Computed values

When the (111) facet of L12 MnPt₃ (Pm3̄m, No. 221) (8.9 Å film) is calculated with r²SCAN, the work function is 5.15 eV.
When Ir₅Co₃Al₈ (Amm2, No. 38) is calculated with PET-OMat-S (machine-learned potential), the bulk modulus is 206 GPa.
We ran r²SCAN on the (110) facet of niobium phosphide (NbP) (I4₁md, No. 109) (3.5 Å film) and found that its surface energy is 2.17 J/m2.
We ran GGA-PBE on the (110) facet of SrCu₂N₂ (P2/m, No. 10) (10.0 Å film) and found that its calculated band gap is 0.00 eV.
When the (11-20) surface of HgZnTe2 (R3m) (11.1 Å film) is calculated with GGA-PBEsol, the electron affinity is 4.12 eV.
We ran LDA on a neutral missing nitrogen atom (site 4 of 8) in ordered Si₀.₅Ge₂.₅N₄ (Pm, No. 6) (28-atom cell) and found that its mean outward shift of the defect site's first shell of neighbours is -0.126 Å and its largest shift of a host atom is 0.180 Å.
We ran rSCAN on the (100) facet of Al₃As₂Sb (Imm2, No. 44) (8.3 Å film) (remark: doubtful: it includes the strain energy of another functional's geometry) and found that its surface energy is 0.73 J/m2.
When bismuth replacing antimony in schafarzikite-type NiSb₂O₄ (1 in 8) is calculated with GGA-PBEsol (remark: not the ground state), the calculated gap between filled and empty levels is 0.151 eV.
When Si substituting for P (site 1 of 2) in Al3InGa2P3As3 (Cm) (1 in 9) is calculated with GGA-PBEsol, the substitution energy is 1.92 eV.
We ran BLYP on the (110) facet of C1b MnPtSb (8.8 Å film) and found that its net magnetic moment is 1.33 μB/atom.
When a neutral H interstitial in Ga6P5As (P3m1) (48-atom cell) is calculated with GGA-PBE, the calculated widest gap near the Fermi level is 0.777 eV and the calculated gap between filled and empty levels is 0.000 eV.
When Mg3ZnSO3 (Amm2) is calculated with mBJ, the calculated band gap is 3.02 eV.
When the (110) surface of ScAlN2 (P4/mmm) (8.7 Å film) is calculated with HSEsol, the electron affinity is 1.89 eV.
We ran GGA-PBE on arsenic replacing tellurium (site 3 of 5) in Cd₃Mn₂Te₅ (Cm, No. 8) (1 in 15) and found that its net spin moment of the cell is 29 μB and its largest spin moment on one atom is 4.295 μB.
We ran WC on the (112̄0) facet of Sn₂GeSeTe₂ (P3m1, No. 156) (4.3 Å film) (remark: doubtful: it includes the strain energy of another functional's geometry) and found that its surface energy is 0.33 J/m2.
When the (100) facet of FeCo₄ (C2/m, No. 12) (3.6 Å film) is calculated with MEAM (force field), the surface energy is 2.10 J/m2.
We ran AM05 on Rb2SnClI5 (I4mm) and found that its mean electron effective mass is 0.27 m_e.
When lead replacing indium in ordered In₀.₅GaAl₀.₅O₃ (R3, No. 146) (1 in 4) is calculated with GGA-PBE, the net spin moment of the cell is 0.924 μB and the largest spin moment on one atom is 0.219 μB.
When ordered Hf₀.₂₅Zr₀.₂₅Ti₀.₅Ge₀.₅Si₁.₅ (C2, No. 5) is calculated with GGA-PBEsol, the calculated band gap is 0.00 eV.
We ran LDA on the (111) facet of diamond (carbon) (4.1 Å film, hydrogen-capped) and found that its ionization energy is 4.33 eV.
We ran GGA-PBEsol on the (100) surface of Nb2AsP (Pmm2) (15.2 Å film) and found that its work function is 4.65 eV.
When the (010) facet of Al₂GeSiO₇ (Cm, No. 8) (7.8 Å film) is calculated with SCAN, the calculated smallest direct gap is 3.599 eV.
We ran rSCAN on bismuth replacing silicon (site 3 of 4) in silicon dioxide (SiO₂) (P1, No. 1) (25% Bi) and found that its net spin moment of the cell is 1 μB and its largest spin moment on one atom is 0.200 μB.
When a sheet of Pb2Sn2SeS3 is calculated with PW91 (remark: doubtful), the ionization energy is 4.02 eV.
We ran PBE+D3(BJ) on a sheet of 3R-TaSe2 (R3m) (4 layers) and found that its density of states within about 0.2 eV of the Fermi level is 0.779 states/eV per atom.
We ran r²SCAN on a neutral S-on-Cu antisite in lautite (CuAsS) (Pnma) (24-atom cell) and found that its density of states within about 0.4 eV of the Fermi level is 0.262 states/eV per atom.
When the (0001) facet of ilmenite-type zinc metatitanate (4.6 Å film) is calculated with r²SCAN, the surface energy is 0.77 J/m2.
When the (010) facet of ordered Mg₀.₄Cd₀.₆Se₀.₂Te₀.₈ (Cm, No. 8) (4.6 Å film) is calculated with SevenNet-l3i5 (machine-learned potential), the surface energy is 0.20 J/m2.
When NaLi₂N₃C₃O₃ (Cm, No. 8) is calculated with r²SCAN, the mean electron effective mass is 0.66 m_e.
When the (010) surface of Ga4PAs2Sb (Cm) (10.3 Å film) is calculated with PET-OMat-S (machine-learned potential), the surface energy is 0.49 J/m2.
We ran LDA on the (111) facet of fcc barium metal (3.6 Å film) and found that its density of states within about 0.2 eV of the Fermi level is 3.969 states/eV per atom.
We ran rSCAN on a 2D sheet of NbSTe (R3m, No. 160) (2 layers) and found that its density of states within about 0.2 eV of the Fermi level is 1.053 states/eV per atom.